Calculated properties

tetragonal SrNiSn2Si [I4mm] / PBEsol / lowest optical phonon at the zone centre (negative if imaginary) 99.55 cm⁻¹
monoclinic Mg3CuS3Se [Cm], constrained to the Mg3CdS3Se lattice / PET-MAD-S 1.6 (machine-learned potential) / lowest optical phonon at the zone centre (negative if imaginary) 74.71 cm⁻¹
monoclinic IO2F [Cc], ε_biax = +3% in the (010) plane / PBEsol+D3(BJ) (remark: doubtful: it relaxed to a cell whose proportions differ from the given one's by over 8%) / lowest optical phonon at the zone centre (negative if imaginary) 59.67 cm⁻¹
tetragonal Nb4N5 [I4/m], +0.75% strain applied along the [100] axis / PBEsol / lowest optical phonon at the zone centre (negative if imaginary) 133.5 cm⁻¹
B19 WIr, ε_biax = +1.5% in the (100) plane / r2SCAN / lowest optical phonon at the zone centre (negative if imaginary) 91.39 cm⁻¹
Mg3Pt2ZnSi2 [P3m1] / PET-OMat-S (machine-learned potential) / lowest optical phonon at the zone centre (negative if imaginary) 69.01 cm⁻¹
tetragonal BaPtSi3 [I4mm] / SevenNet-l3i5 (machine-learned potential) / lowest optical phonon at the zone centre (negative if imaginary) 89.29 cm⁻¹
triclinic Bi2Cl2I3Br [P1] / PET-OMat-S+D3(BJ) (machine-learned potential) / lowest optical phonon at the zone centre (negative if imaginary) 30.47 cm⁻¹
orthorhombic Nb4MoN5 [Amm2] / MACE-MPA-0 (machine-learned potential) / lowest optical phonon at the zone centre (negative if imaginary) 147.7 cm⁻¹
trigonal InAl5As3P3 [P3m1], ε_biax = -3% in the (0001) plane / HSE06 / lowest optical phonon at the zone centre (negative if imaginary) 38.86 cm⁻¹
chalcopyrite ZnGeN2 / LDA / lowest optical phonon at the zone centre (negative if imaginary) 174.8 cm⁻¹
rhombohedral RbCl3 [R-3m] / MACE-MPA-0+D3(BJ) (machine-learned potential) / lowest optical phonon at the zone centre (negative if imaginary) 58.32 cm⁻¹
AgHSe [Aem2], +3% biaxial strain in the (100) plane, other dimensions held / HSE06+D3(BJ) (remark: doubtful: it relaxed to a cell whose proportions differ from the given one's by over 8%) / lowest optical phonon at the zone centre (negative if imaginary) 47.58 cm⁻¹
tetragonal NaInSe2 [I-42d] / r2SCAN / lowest optical phonon at the zone centre (negative if imaginary) 53.01 cm⁻¹ / mean electronic relative permittivity 4.815 / long-wavelength refractive index (mean over directions) 2.194
ZrRhNiZn [F-43m] / HSE06 / lowest optical phonon at the zone centre (negative if imaginary) 144.4 cm⁻¹
monoclinic Sn6S5Se [C2/m] / SevenNet-l3i5 (machine-learned potential) / lowest optical phonon at the zone centre (negative if imaginary) -74.79 cm⁻¹
PbGe3Si [Imm2], +3% uniaxial strain along [010], other dimensions held / PBEsol / lowest optical phonon at the zone centre (negative if imaginary) 30.95 cm⁻¹
orthorhombic Al5Ge [Cmmm] / MACE-MPA-0 (machine-learned potential) / lowest optical phonon at the zone centre (negative if imaginary) 74.32 cm⁻¹
monoclinic MgCd2HgS4 [Pm], -2.4% strain applied along the [001] axis / r2SCAN / lowest optical phonon at the zone centre (negative if imaginary) 29.48 cm⁻¹ / mean electronic relative permittivity 5.497 / long-wavelength refractive index (mean over directions) 2.345
MgHgS2 [P3m1] / PET-OMAD-S (machine-learned potential) / lowest optical phonon at the zone centre (negative if imaginary) 41.08 cm⁻¹ / mean lattice thermal conductivity at 300 K 2.913 W/(m K) / lattice thermal conductivity across the c axis at 300 K 3.608 W/(m K) / lattice thermal conductivity along the c axis at 300 K 1.523 W/(m K) / mean lattice thermal conductivity at 300 K with a single isotope of each element 2.952 W/(m K)
Cu3Au-type Mn3Ge, ε_biax = -2% in the (001) plane / HSEsol (remark: doubtful) / lowest optical phonon at the zone centre (negative if imaginary) 157.4 cm⁻¹
hexagonal YRuSi [P-6m2] / PBEsol / lowest optical phonon at the zone centre (negative if imaginary) 114.0 cm⁻¹
orthorhombic MgLiVO4 [Cmcm], under 10 GPa / PET-OMAD-S+D3(BJ) (machine-learned potential) / lowest optical phonon at the zone centre (negative if imaginary) 94.47 cm⁻¹
layered hexagonal MgMoN2, -2% strain applied along the [0001] axis / PBEsol / lowest optical phonon at the zone centre (negative if imaginary) 129.3 cm⁻¹ / mean lattice thermal conductivity at 300 K 59.86 W/(m K) / lattice thermal conductivity across the c axis at 300 K 72.54 W/(m K) / lattice thermal conductivity along the c axis at 300 K 34.50 W/(m K) / mean lattice thermal conductivity at 300 K with a single isotope of each element 75.14 W/(m K)